Calculated properties

- ZnIn6SiN8 in P-42m: PET-MAD-S 1.6 (machine-learned potential) Hill shear modulus 62.96 GPa, VRH Young's modulus 165.6 GPa, elastic stiffness c11 198.5 GPa, elastic stiffness c12 125.6 GPa, elastic stiffness c13 125.0 GPa, elastic stiffness c33 196.3 GPa
- Zn2In3AlO8 in R-3m: GGA-PBEsol Hill shear modulus 67.91 GPa, VRH Young's modulus 178.0 GPa, elastic stiffness c11 251.7 GPa, elastic stiffness c12 114.5 GPa, elastic stiffness c13 101.5 GPa
- monoclinic ordered Si0.75Ge0.25S in Cm, No. 8: rVV10 Hill shear modulus 20.83 GPa, VRH Young's modulus 51.29 GPa, highest zone-center phonon frequency of the computed cell 550.2 1/cm, alloy formation enthalpy from the Cmc21 parent compounds SiS and GeS 5.123 meV/atom, ν_VRH 0.231
- monoclinic ordered BeSiP1.5Sb0.5 in C2, No. 5: PET-OMat-S (machine-learned potential) Hill shear modulus 57.30 GPa, VRH Young's modulus 138.4 GPa, ν_VRH 0.207, vL (polycrystal) 6.941 km s⁻¹, shear sound speed (polycrystalline) 4.218 km s⁻¹, ΘD (elastic) 523.5 K
- monoclinic ordered AgInSe1.5S0.5 in C2, No. 5: GGA-PBEsol Hill shear modulus 14.73 GPa, VRH Young's modulus 40.44 GPa, highest zone-center phonon frequency of the computed cell 294.6 1/cm, alloy formation enthalpy from the I-42d parent compounds AgInSe2 and AgInS2 1.256 meV/atom, ν_VRH 0.373, vL (polycrystal) 3.592 km s⁻¹
- orthorhombic Au3SnBiSb in Cmcm, No. 63: MACE-MPA-0 (machine-learned potential) Hill shear modulus 11.25 GPa, VRH Young's modulus 31.89 GPa, highest zone-center phonon frequency of the computed cell 107.4 1/cm, ν_VRH 0.418, vL (polycrystal) 2.624 km s⁻¹, shear sound speed (polycrystalline) 0.986 km s⁻¹
- triclinic Ba3As3P3N8O6 in P1, No. 1: SevenNet-0 (machine-learned potential) Hill shear modulus 35.86 GPa, VRH Young's modulus 91.22 GPa, highest zone-center phonon frequency of the computed cell 1103 1/cm, alloy formation enthalpy from the P-3 parent compounds Ba3P6N8O6 and Ba3As6N8O6 -1.975 meV/atom, ν_VRH 0.272, vL (polycrystal) 4.971 km s⁻¹
- triclinic ordered Ga2Te2.5Se0.5 in P1, No. 1: PET-OMat-S (machine-learned potential) Hill shear modulus 15.67 GPa, VRH Young's modulus 37.88 GPa, highest zone-center phonon frequency of the computed cell 248.3 1/cm, alloy formation enthalpy from the Cc parent compounds Ga2Se3 and Ga2Te3 0.806 meV/atom, ν_VRH 0.209, vL (polycrystal) 2.881 km s⁻¹